Computed values

When a neutral Nb monovacancy in Nb$_{4}$N$_{3}$ (I4/mmm) (minimum over inequivalent Nb sites, μ_Nb from pure Nb) is calculated with r2SCAN (remark: not checked against measurements), the energy of formation is 1.65 eV.